First-principles data

gallium arsenide, Ga_As defect, charge +1, spin 3/2, about Td symmetry, nucleus: As with 4 Ga at 2.45 Å, 8.03 Å from the atom with the most spin, mean of 12 alike | DD-PBE0 on HSE06 geometries (remark: the ground state is unsure; the isotropic part lacks core polarization) | ⁷⁵As isotropic hfcc: 4.76 MHz | axial component T of the As-75 hyperfine tensor (A∥ = a_iso + 2T): 2.16 MHz